Computed values

## Cs3CoCl5 (101) (I4/mcm, No. 140), outermost layer a half layer of Cl, subsurface Cl and Cs
r2SCAN+U+rVV10 results
occupied surface-state energy relative to the VBM: 0.83 eV
energy of the lowest unoccupied surface state below the CBM: 0.13 eV
mean of the two principal surface stresses (tension positive): 0.1 N/m

## Na3Th(PO4)(P2O7) (P-1, No. 2), (001) face, outermost layer a half layer of O, subsurface Na
r²SCAN results
occupied surface-state energy relative to the VBM: 0.63 eV
energy of the lowest unoccupied surface state below the CBM: 0.12 eV
mean of the two principal surface stresses (tension positive): 1.5 N/m